Calculated properties

Within r2SCAN meta-GGA, CeZrSi2 (P2_1/m) is found to have a largest atomic moment of 0.78 μB, a magnetisation of 0.00 T, a size of the spin polarisation at Fermi level of 0.0 % and a lead of parallel spins over the best other order of -11 meV per magnetic atom. Within r2SCAN meta-GGA, TaCo2Ni (Ama2) (remark: the magnetic order is undecided) is found to have a largest atomic moment of 1.26 μB, a magnetisation of 0.00 T, a size of the spin polarisation at Fermi level of 0.0 % and a lead of parallel spins over the best other order of -2 meV per magnetic atom.